Computed values

Rb₂MoWBr₁₂ (R3̄m) was studied in DFT (PBEsol), where its magnetic moment per atom equals 0.12 μ_B/atom.
Within optB86b-vdW, In substituting for Zn (site 2 of 3) in Y6Zn5Sn (C2/m) (1 in 10) is found to have a mean density of states in a window of roughly ±0.4 eV centred on EF of 0.742 states/eV per atom.
Sc₂NbVO₈ (Amm2) was studied in DFT (r2SCAN), where its calculated band gap equals 3.59 eV.
The Ga(Zn) defect (site 2 of 3) in CdHg₂Zn₃S₆ (P3m1) (1 in every 9 substituted) was studied in optB88-vdW (remark: doubtful: it includes the strain energy of another functional's geometry), where its substitution energy E_sub equals 0.94 eV.
HfFeGe (I4/mmm) was studied in DFT (r2SCAN), where its atomic volume equals 15.9 Å³/atom.
Within DFT (LDA), the (100) surface plane of TiNbO₄ (Pmma) (7.8 Å thick film) (remark: doubtful) is found to have an electron work function of 4.28 eV.
The (110) surface plane of TaMoNiAl (F4̄3m) (6.5 Å thick film) was studied in r2SCAN+rVV10, where its mean density of states in a window of roughly ±0.2 eV centred on EF equals 0.962 states/eV per atom.
The C(N) defect (next to 4 Ga) in Ga₃AlN₂P₂ (R3m) (with 25% carbon) was studied in HISS, where its mean density of states in a window of roughly ±0.4 eV centred on EF equals 0.114 states/eV per atom.